Computed values

RuAl(110) bearing 4.0 F per nm² on the terrace, etch step *RuF2 + *F → RuF3(g) (the Ru is an adatom, and takes F from the terrace), periodic surface cell, 1.00 nm² in area by rev-vdW-DF2//r²SCAN+rVV10 (remark: not checked against measurements; a higher saddle may lie on the way; a structure isn't fully relaxed; its electronic state is in doubt; r2SCAN+rVV10's magnetism here may be an artefact; the open-shell product is less sure) => E<sub>a</sub>,overall (largest rise from any state to a later one, incl. desorption) 5.34 eV
a 6-atom Pd cluster on bare Si(100), with buckled dimers (p(2×2)), unreacted with the surface by r²SCAN+rVV10 (remark: this method missed its lab check; an atom lies within the surface; a larger cell may hold a lower, longer shape; rests on an intact structure that is metastable against reacting with the surface; the flat form isn't level) => heaped or upright minus flat-lying energy difference 0.49 eV